DFT results

NiCu (space group P4/mmm), on the lattice of AuCu / DFT-PBE / second-order elastic constant C12: 10.29 GPa / second-order elastic constant C13: 22.39 GPa / second-order elastic constant C33: 36.83 GPa / second-order elastic constant C44: 34.28 GPa / largest local spin magnetic moment μ_spin: 0.413 Bohr magnetons / free-carrier plasma energy averaged over all directions: 4.801 eV